Simulation summary

r2SCAN predicts that the (11-20) facet of RbBrF2 in R-3m (9.1 Å film) has an EA of 3.02 eV.
EAM (force field) predicts that PdPt5CoAl2 in Fmm2 has a mean atomic volume of 14.6 Å³ per atom.
AM05 predicts that a selenium dopant on a sulfur site (SeS) (next to 3 Cd and 3 Pb) in Pb2CdS3 in P-3m1 (1 in 27) (remark: doubtful: it includes the strain energy of another functional's geometry) has a substitutional energy of -0.03 eV.
rev-vdW-DF2 predicts that Pd3In in Pm-3m has a mean density of states in a window of roughly ±0.4 eV centred on E_F of 0.753 states/eV per atom.